Simulation summary

- monoclinic hafnium oxide [P21/c, monoclinic], F_{O}–In_{Hf} center, lowest-energy configuration for each charge state: HSE (remark: its two charges lie on unlike sites or axes; not checked against measurements) defect level E(0/-2) − Ev, hydrostatic strain with ΔV/V₀ = -1.5% 5.309 eV, defect level E(0/-2) − Ev, hydrostatic strain with ΔV/V₀ = +1.5% 5.220 eV, (0/-2) charge transition level above the VBM at -2% biaxial strain in the (001) plane 5.268 eV, (0/-2) charge transition level above the VBM at +2% biaxial strain in the (001) plane 5.241 eV, (0/-2) charge transition level above the VBM at -1% strain under uniaxial stress along [100] 5.265 eV, (0/-2) charge transition level above the VBM at +1% strain under uniaxial stress along [100] 5.243 eV